Computed values

1. HfN (hafnium(III) nitride) in Fm-3m, vacancy-assisted tantalum migration, on Hf's site, paired with a vacancy of Hf, rich limits set by the pure elements or spontaneous vacancies, ignoring other compounds: PBEsol on r2SCAN geometries (remark: the same calculation in r2SCAN missed its lab check; diffusion in real samples may be far faster) activation energy of diffusion with equilibrium vacancies (Hf-rich) 6.65 eV, activation energy of diffusion with equilibrium vacancies (N-rich) 4.75 eV
2. amorphous Ta<sub>2</sub>O<sub>5</sub> surface bearing 4.7 OH groups per nm², reaction O-H* + MoCl5 → O-MoCl4* + HCl at a full inhibitor layer of bis(dimethylamino)dimethylsilane (bound by SiMe2(NMe2)2 + H* → SiC4H12N* + C2H7N; 3.1 per nm²), less one molecule per cell,, 1.27 nm² cell: HSE06-D3(BJ)//r2SCAN+rVV10 (remark: not checked against measurements; its electronic state is in doubt; one patch of a glass that a learned potential made; other bonds change too; the slab has a lower form) reaction energy (from the separated reactants to the separated products) -0.90 eV
3. the reaction MoO(NH2)Cl4* → MoO(NH2)Cl3* + Cl* on Mo/N-terminated β-Mo2N(001): rev-vdW-DF2 (remark: this method puts whole depositions too far uphill) reaction energy (each species adsorbed separately) -2.57 eV
4. bare α-Al2O3(0001), surface Al atom (bonded to 5 O; 1.5 Å below the adsorbate-free surface's top heavy atom) beside reacted CF2 (split into CF (on Al and O) and F (on Al)), coverage 0.73 per nm²: r2SCAN ΔSCF on r2SCAN+rVV10 geometries (remark: its lab check passed, but had no case like this; other products may be lower) core-level Al 2p3/2 binding-energy shift (relative to the substrate's own line) 0.32 eV, initial-state part of the Al 2p3/2 shift (relative to the substrate's own line) 0.17 eV, final-state (screening) part of the Al 2p3/2 shift (relative to the substrate's own line) 0.15 eV
5. stack of amorphous Al2O3 on SnO(001), interface 2: r2SCAN+rVV10 (remark: one small model of the interface; the same calculation in HSE06 missed its lab check) valence band offset (VBM of SnO less that of amorphous Al2O3) 2.68 eV, conduction band offset (CBM of amorphous Al2O3 less that of SnO) 1.62 eV
6. Nb (columbium) in Im-3m: rev-vdW-DF2 cohesive energy 7.34 eV/atom; vs experiment: cohesive energy = 7.47 eV per atom (sublimation energy)
7. MoSi2-type AlAu<sub>2</sub> in I4/mmm, r2SCAN structure: r2SCAN (remark: the lattice has imaginary phonons at 295 K in one or more functionals) mean Fermi velocity 13.1 ×10⁵ m/s
8. clean (100) surface of TiN, reaction [C5H7O2]* + WF6 → F* + [C5H7O2]WF5* at a full inhibitor layer of acetylacetone (enol) (bound by Hacac → C5H7O2* + ½ H2; 3.4 per nm²), less one molecule per cell,, 1.78 nm² cell, gas at 10 Pa: transition-state theory on r2SCAN+rVV10 (remark: not checked against measurements; from a constrained structure, not a true saddle; its electronic state is in doubt; other bonds change too; the adsorbed precursor is ionized, so this holds only at about one per cell; with estimated vibrations) log10 of the net rate per site in s⁻¹, ignoring competing reactions (250 °C) 4.1, log10 of the net rate per site in s⁻¹, ignoring competing reactions (400 °C) 4.1, log10 of the net rate per site in s⁻¹, ignoring competing reactions (550 °C) 3.9
9. gas-phase reaction AlEt3(PH3) → AlEt3 + PH3: ωB97M(2)//PBE0-D3(BJ) (remark: this method missed its lab check) bond dissociation enthalpy at 298 K 43.6 kJ/mol
10. bare Mo(110), surface Mo atom (bonded to 10 Mo, and to C of the adsorbate; 0.1 Å above the adsorbate-free surface's top heavy atom) beside reacted COS (split into CO (on Mo) and S (on Mo)), coverage 0.89 per nm²: PBEsol ΔSCF on r2SCAN+rVV10 geometries (remark: its lab check passed, but had no case like this; other products may be lower) core-level Mo 3d5/2 binding energy (from the Fermi level, calibrated to one measured line) 227.73 eV, core-level Mo 3d5/2 binding-energy shift (relative to the substrate's own line) -0.17 eV
11. wurtzite AlN doped with 16.7% B on the cation sites, (0001) film at +3% biaxial strain, one quasi-random Al40B8N48 cell, uniform polarization reversal through the layered hexagonal structure: LDA spontaneous polarization (half the charge switched along c) 130.4 μC/cm²
12. hydroxylated (-111) face of monoclinic-phase HfO<sub>2</sub> bearing 2.3 terminal and 2.3 bridging OH groups per square nanometer, surface Hf atom (bonded to 7 O; 1.9 Å below the adsorbate-free surface's top heavy atom) beside reacted ClF3 (split into ClF2 (on Hf) and F (on Hf)), coverage 0.76 per nm²: PBEsol ΔSCF on r2SCAN+rVV10 geometries (remark: its lab check passed, but had no case like this; other products may be lower; less sure for a transition metal in a compound) core-level Hf 4f7/2 binding-energy shift (relative to the substrate's own line) 0.15 eV
13. a single Ru adatom on Co(0001) with Cu in a quarter of its top layer: RPBE (remark: the added element's arrangement is assumed) distance to the nearest Co atom (at its lowest site) 2.37 Å, height above the clean surface's outermost atom (at its lowest site) 1.62 Å, Bader charge (at its lowest site) -0.11 e, magnitude of its Hirshfeld spin moment (at its lowest site) 2.03 μB
14. zircon-type hafnium(IV) silicate, aluminum substituting for silicon, charge +1, spin 1, about C2 symmetry, nucleus: Si with 4 O at 1.62 to 1.63 Å, 3.27 Å from the atom with the most spin, mean of 2 alike: r2SCAN on HSE06 geometries (remark: a lower, rearranged state exists) net spin on the atom (in its Voronoi cell) -0.003 electrons
15. Si0.5Ge0.5(100), with OH on each dimer's Si and H on its Ge, on alternate sides of the row, etch step (*Ge)2(*GeH)Si(OH) + HF(g) + HF(g) → (*Ge)2(*GeH)SiF + HF(g) + H2O(g) (HF replacing OH, with a second HF as the proton's relay), at the Si that starts bonded to O at 1.66, Ge at 2.39, Ge at 2.39 and Ge at 2.46 Å, whose 1.66 Å bond breaks, 1.22 nm² cell: rev-vdW-DF2//r2SCAN+rVV10 (remark: r2SCAN+rVV10 missed its lab check on barriers; one random arrangement of the alloy) activation barrier (from the adsorbed state) 0.74 eV, transition-state energy (relative to the separated reactants) -0.42 eV, reverse barrier (from the adsorbed products) 0.79 eV, overall barrier (largest rise from any state to a later one, desorption included) 0.86 eV
16. amorphous InGaZnO4 (cooled at 3 K/ps), In atom (neighbours O at 2.16, 2.19, 2.20, 2.21 and 2.24 Å; H at 1.89 Å; nearest metal Ga at 3.09 Å; 1.89 Å from the defect) at interstitial H (charge -1; as H on metal; nearest metals In at 1.9 Å, In at 2.0 Å, Ga at 2.7 Å, Ga at 2.8 Å and Zn at 3.0 Å): r2SCAN ΔSCF (remark: not checked against measurements; a learned potential made the glass; usually not the lowest form at this charge; without the cell's charged background, about 0.2 eV higher per unit of positive charge) core-level In 3d binding-energy shift (relative to its element's mean in the defect-free film) -0.22 eV